Computed values

## SiH2I2 on unpassivated CoSi2(111), Si-Co-Si trilayer-terminated, molecular adsorption, coverage 0.91 nm⁻²
rev-vdW-DF2 results
remark: not checked against measurements; at best metastable, as a reacted form is lower in r2SCAN+rVV10
E_slab+ads − E_slab − E_ads,free: -0.53 eV

## dicobalt hexacarbonyl tert-butylacetylene adsorbed on Si(111), with one H on each top Si atom, molecular adsorption, coverage 0.87 nm⁻²
HSE06-D3//r2SCAN+rVV10 results
remark: not checked against measurements
E_slab+ads − E_slab − E_ads,free: -0.84 eV

## N2O* on Ru(0001) at an EtCp precoverage of 1.9 nm⁻², periodic surface cell of 1.59 square nanometres
optB88-vdW//rev-vdW-DF2 results
remark: the same calculation in rev-vdW-DF2 missed its lab check on clean surfaces
chemisorption or physisorption energy (negative if bound): -1.57 eV

## CO on Mo(110) bearing a (2×1) half layer of O at threefold sites, molecular adsorption, coverage 0.89 nm⁻²
RPA@PBEsol//r2SCAN+rVV10 results
remark: not checked against measurements
E_slab+ads − E_slab − E_ads,free: -0.71 eV

## EtOH adsorbed on α-quartz SiO2(0001) with 9.7 geminal silanols per nm², molecular adsorption, coverage 0.70 nm⁻²
RPA@PBEsol//r2SCAN+rVV10 results
remark: the same calculation in CCSD(T)-corrected RPA+rSE missed its lab check
E_slab+ads − E_slab − E_ads,free: -0.50 eV

## NO on amorphous Al2O3 (7.2 F per nm²), molecular adsorption, coverage 0.90 nm⁻²
HSE06-D3//r2SCAN+rVV10 results
remark: not checked against measurements; one small patch, and a learned potential made the glass; the surface is metastable, as it has a lower form
E_slab+ads − E_slab − E_ads,free: -0.47 eV

## pyrrole adsorbed on amorphous HfO2 with 6.7 OH per nm², molecular adsorption, coverage 0.84 nm⁻²
ωB97M-V//r2SCAN+rVV10 results
remark: not checked against measurements; one small patch, and a learned potential made the glass
E_slab+ads − E_slab − E_ads,free: -0.97 eV

## HCl adsorbate on the clean (111) surface of rhodium, molecular adsorption, coverage 1.01 nm⁻²
RPBE results
remark: the same calculation in r2SCAN+rVV10 missed its lab check; at best metastable, as a reacted form is lower in r2SCAN+rVV10
E_slab+ads − E_slab − E_ads,free: -0.03 eV

## SiH3(NEt2) adsorbed on Si0.5Ge0.5(100)-(2×1), with one H on each dimer atom, molecular adsorption, coverage 0.82 nm⁻²
RPBE-D3//r2SCAN+rVV10 results
remark: not checked against measurements; one random arrangement of the alloy
E_slab+ads − E_slab − E_ads,free: -0.41 eV

## Zr(NEtMe)4 adsorbed on fluorinated monoclinic ZrO2(-111), with 18.0 F per nm², molecular adsorption, coverage 0.75 nm⁻²
RPBE-D3//r2SCAN+rVV10 results
remark: not checked against measurements; the surface is metastable, as it has a lower form; a bond of the surface opens
E_slab+ads − E_slab − E_ads,free: -2.33 eV

## AlMe2Cl adsorbed on bare Cu(111), coverage 1.14 per nm², intact
vdW-DF2 results
remark: the same calculation in r2SCAN+rVV10 missed its lab check; counts from the monomer, though the vapour can be largely dimers
E_slab+ads − E_slab − E_ads,free: -0.51 eV

## SiMe4 adsorbed on bare anatase TiO2(101), molecular adsorption, coverage 0.86 nm⁻²
RPBE-D3//r2SCAN+rVV10 results
remark: not checked against measurements
E_slab+ads − E_slab − E_ads,free: -0.68 eV